| crystal | space group | case | method | remark | result |
|---|---|---|---|---|---|
| N₂O₃Ti₂Zr | C2/m, no. 12 | C_N defect (next to 4 Ti), substituted fraction x = 1/12 | GGA-PBEsol | - | net magnetic moment of the simulation cell (spin only) 1 μB; max. atomic spin moment ms 0.401 μB |
| Ba₄Bi₂S | C2/m, no. 12 | neutral V_S defect, supercell size: 28 atoms | PBEsol+D3(BJ) | doubtful: the moment doesn't fit the electron count, so bands are partly filled on this k-mesh | net magnetic moment of the simulation cell (spin only) 1.574 μB; max. atomic spin moment ms 0.021 μB |
| Ga₄In₄Se₇Te | P1, no. 1 | neutral V_Ga defect (site 2 of 4), supercell size: 32 atoms | rVV10 | doubtful: the moment doesn't fit the electron count, so bands are partly filled on this k-mesh | net magnetic moment of the simulation cell (spin only) 0.519 μB; max. atomic spin moment ms 0.066 μB |
| Al7P2AsSb4 | R3m | Si substituting for Sb (site 1 of 4), 1 in 16 | GGA-PBEsol | doubtful | net magnetic moment of the simulation cell (spin only) 0.445 μB; max. atomic spin moment ms 0.033 μB |
| InMg₂O₆V | R3, no. 146 | neutral Vac_In defect, supercell size: 40 atoms | GGA-PBEsol | - | net magnetic moment of the simulation cell (spin only) 3 μB; max. atomic spin moment ms 0.512 μB |
| pyrite-type MgO₂ | - | Re_Mg defect, substituted fraction x = 1/8 | HSE06+SOC | - | net magnetic moment of the simulation cell (spin only) 3.013 μB; max. atomic spin moment ms 0.696 μB; maximum absolute m_orb over all atomic sites 0.053 μB |
| WMo3S3Se5 | Pm | Sb substituting for Se (site 4 of 5), 1 in 10 | DD-r²SCANH | doubtful | net magnetic moment of the simulation cell (spin only) 0.250 μB; max. atomic spin moment ms 0.076 μB |
| O₆Ti₂V | P4₂/mnm, no. 136 | neutral Vac_O defect (site 1 of 2), supercell size: 36 atoms | OFR2 | - | net magnetic moment of the simulation cell (spin only) 6 μB; max. atomic spin moment ms 1.328 μB |
| rhombohedral LaGaO3 | R-3c | neutral La vacancy, 30-atom cell | r²SCAN | - | net magnetic moment of the simulation cell (spin only) 3 μB; max. atomic spin moment ms 0.609 μB |
| Ga₂In₃N₅ | Cm, no. 8 | Si_N defect (site 2 of 5), substituted fraction x = 1/15 | revPBE0 | doubtful | net magnetic moment of the simulation cell (spin only) 0.500 μB; max. atomic spin moment ms 0.064 μB |
| AlCr | Pnma, no. 62 | Mo_Cr defect (next to 8 Al and 6 Cr), substituted fraction x = 1/16 | SCAN+rVV10 | doubtful: the moment doesn't fit the electron count, so bands are partly filled on this k-mesh | net magnetic moment of the simulation cell (spin only) 1.832 μB; max. atomic spin moment ms 3.125 μB |
| HMnNiO₃ | Cmc2₁, no. 36 | neutral V_Ni defect, supercell size: 24 atoms | r²SCAN+rVV10 | - | net magnetic moment of the simulation cell (spin only) 2 μB; max. atomic spin moment ms 3.273 μB |
| chalcopyrite CuGaSe2 | I-42d | Hf substituting for Cu, 1 in 8 | r²SCAN+rVV10 | doubtful: the moment doesn't fit the electron count, so bands are partly filled on this k-mesh | net magnetic moment of the simulation cell (spin only) 1.824 μB; max. atomic spin moment ms 0.593 μB |
| Mo₃SeTe₇V | P3m1, no. 156 | Sb_Te defect (site 6 of 7), substituted fraction x = 1/21 | r²SCAN | - | net magnetic moment of the simulation cell (spin only) 3.923 μB; max. atomic spin moment ms 1.496 μB |
| Co₄RhTa | F4̄3m, no. 216 | Ni_Co defect, substituted fraction x = 1/16 | r²SCAN | doubtful | net magnetic moment of the simulation cell (spin only) 26.78 μB |
| rock-salt NY | - | Ru_Y defect, substituted fraction x = 1/16 | r²SCAN | - | net magnetic moment of the simulation cell (spin only) 1 μB; max. atomic spin moment ms 0.620 μB |
| thortveitite-type O₇Sc₂Si₂ | - | Br_O defect (site 3 of 3), substituted fraction x = 1/21 | mBEEF | - | net magnetic moment of the simulation cell (spin only) 1 μB; max. atomic spin moment ms 0.401 μB |
| CuO₈SrW₂ | P1̄, no. 2 | Ba_Sr defect, substituted fraction x = 1/4 | GGA-PBEsol | - | net magnetic moment of the simulation cell (spin only) 4 μB; max. atomic spin moment ms 0.597 μB |
| F₆NiSn | R3̄, no. 148 | Pt_Sn defect, substituted fraction x = 1/4 | WC | - | net magnetic moment of the simulation cell (spin only) 8 μB; max. atomic spin moment ms 1.686 μB |
| Ga3AlNAs3 | Pm | neutral Ga vacancy (site 2 of 3), 32-atom cell | DFT-LDA | doubtful | net magnetic moment of the simulation cell (spin only) 0.207 μB; max. atomic spin moment ms 0.051 μB |
| TeZn | F4̄3m, no. 216 | Re_Zn defect, substituted fraction x = 1/16 | WC | - | net magnetic moment of the simulation cell (spin only) 0.999 μB; max. atomic spin moment ms 0.741 μB |
| O₂ScY | R3̄m, no. 166 | neutral V_Sc defect, supercell size: 28 atoms | GGA-PBEsol | doubtful | net magnetic moment of the simulation cell (spin only) 0.344 μB; max. atomic spin moment ms 0.016 μB |
| Mn₂O₃Ra | C2/m, no. 12 | Al_Mn defect, substituted fraction x = 1/12 | r²SCAN+rVV10 | doubtful: the moment doesn't fit the electron count, so bands are partly filled on this k-mesh | net magnetic moment of the simulation cell (spin only) 4.963 μB; max. atomic spin moment ms 4.229 μB |
| Br₆CsMnY | P312, no. 149 | Ba_Cs defect, substituted fraction x = 1/6 | r²SCAN+rVV10 | - | net magnetic moment of the simulation cell (spin only) 29 μB; max. atomic spin moment ms 4.514 μB |